PBE predicts that monoclinic zirconium dioxide has a shortest distance from Zr to another atom of 2.059 Å.